| compound | space group | case | method | remark | result |
|---|---|---|---|---|---|
| Pb2SnI6 | No. 156 | - | MS2 | - | hole conductivity effective mass (directional harmonic mean) 1.249 m_e |
| SnSi4C5 | No. 156 | +2% uniaxial strain along [1-100] | GFN1-xTB (tight binding) | - | hole conductivity effective mass (directional harmonic mean) 1.079 m_e; total energy per atom referenced to zero strain 4.932 meV atom⁻¹; uniaxial stress (tension positive) 6.761 GPa |
| Mg3SSe2 | I-4m2 | - | PBE | doubtful | hole conductivity effective mass (directional harmonic mean) 0.610 m_e |
| ScPb2TaO6 | Pmm2 | - | LDA | doubtful | hole conductivity effective mass (directional harmonic mean) 0.682 m_e |
| SnGe2Si3N8 | No. 6 | at 5 GPa | LDA | - | hole conductivity effective mass (directional harmonic mean) 1.437 m_e |
| GeZrO4 | P-4m2 | - | LDA | doubtful | hole conductivity effective mass (directional harmonic mean) 1.600 m_e |
| Al2Ge4O11 | No. 2 | +1% uniaxial strain along [010] | rev-vdW-DF2 | - | hole conductivity effective mass (directional harmonic mean) 3.258 m_e; total energy per atom referenced to zero strain 0.372 meV atom⁻¹; uniaxial stress (tension positive) 0.979 GPa |
| antifluorite potassium selenide | - | +3% biaxial strain in the (001) plane | r²SCAN | doubtful | hole conductivity effective mass (directional harmonic mean) 3.243 m_e |
| SnSi5C6 | No. 8 | -1% biaxial strain in the (001) plane | GFN1-xTB (tight binding) | - | hole conductivity effective mass (directional harmonic mean) 0.775 m_e; total energy per atom referenced to zero strain 3.365 meV atom⁻¹; mean biaxial stress (tension positive) -4.759 GPa |
| Cd3SeTe2 | No. 44 | - | r²SCAN | - | hole conductivity effective mass (directional harmonic mean) 0.216 m_e |
| GeSi3O8 | C2/m | +2% biaxial strain in the (100) plane, other dimensions held | PBEsol | - | hole conductivity effective mass (directional harmonic mean) 1.270 m_e; total energy per atom referenced to zero strain 13.40 meV atom⁻¹; mean biaxial stress (tension positive) 13.15 GPa |
| BaSr2Sn3O9 | P-3m1 | - | PBE | doubtful: the gap is so narrow that the bands may be inverted | hole conductivity effective mass (directional harmonic mean) 1.049 m_e |
| Cd3Be3SSe5 | No. 156 | -3% biaxial strain in the (0001) plane | PBE | - | hole conductivity effective mass (directional harmonic mean) 0.367 m_e; total energy per atom referenced to zero strain 13.20 meV atom⁻¹; mean biaxial stress (tension positive) -3.270 GPa |
| YLuZr2O7 | No. 74 | - | PBEsol | doubtful | hole conductivity effective mass (directional harmonic mean) 1.201 m_e |
| In2GaAlP4 | No. 160 | - | LDA | - | hole conductivity effective mass (directional harmonic mean) 0.208 m_e |
| Zr3Si3N8 | No. 146 | - | PBE | - | hole conductivity effective mass (directional harmonic mean) 1.509 m_e |